Simulation summary

| Compound | Space group | System | Theory | Result |
|---|---|---|---|---|
| Mo₂Si | I4/mcm | +1.8% shear strain between [100] and [001] | PET-OMAD-S (machine-learned potential) | strain-induced change in total energy 1.920 meV per atom; shear stress 2.443 GPa |
| AlB₄N₅ | I4̄m2 | -2.25% biaxial strain in the (001) plane, other dimensions held | GFN1-xTB (tight binding) | strain-induced change in total energy 16.92 meV per atom; mean in-plane stress (negative in compression) -18.32 GPa |
| NbSrNO₂ | I4cm | +0.5% uniaxial strain along [110] | SevenNet-l3i5+D3(BJ) (machine-learned potential) | strain-induced change in total energy 0.222 meV per atom; uniaxial stress (tension positive) 1.066 GPa |
| Mg2Si | Fm-3m | -1.5% biaxial strain in the (110) plane | DFT (PBEsol) | strain-induced change in total energy 4.075 meV per atom; mean in-plane stress (negative in compression) -2.111 GPa |
| Li3TaO4 | C2/m | -1% biaxial strain in the (001) plane | DFT (r2SCAN) | strain-induced change in total energy 1.392 meV per atom; mean in-plane stress (negative in compression) -2.355 GPa |
| CsY2TlSe4 | P-6m2 | -1% uniaxial strain along [0001] | DFT (PBEsol) | strain-induced change in total energy 0.583 meV per atom; uniaxial stress (tension positive) -0.632 GPa |
| fcc Ir | Fm-3m | +1.6% biaxial strain in the (111) plane | PET-OMAD-S (machine-learned potential) | strain-induced change in total energy 17.81 meV per atom; mean in-plane stress (negative in compression) 11.86 GPa |
| InLaTe₂ | R3m | +2% uniaxial strain along [11-20] | DFT (LDA) | strain-induced change in total energy 1.123 meV per atom; uniaxial stress (tension positive) 0.521 GPa |
| TiSiC₂ | R3m | +1% biaxial strain in the (0001) plane | rev-vdW-DF2 | strain-induced change in total energy 2.777 meV per atom; mean in-plane stress (negative in compression) 3.815 GPa |
| rock-salt YN | Fm3̄m | +2.4% shear strain between [001] and [110] | r2SCAN+rVV10 | strain-induced change in total energy 3.445 meV per atom; shear stress 3.157 GPa |
| tetragonal BaO2 | I4/mmm | +0.75% uniaxial strain along [001] | MACE-MPA-0 (machine-learned potential) | strain-induced change in total energy 0.353 meV per atom; uniaxial stress (tension positive) 0.847 GPa |
| Mg₅CaP₄ | P3̄m1 | +1.6% biaxial strain in the (0001) plane | DFT (PBEsol) | strain-induced change in total energy 4.542 meV per atom; mean in-plane stress (negative in compression) 2.195 GPa |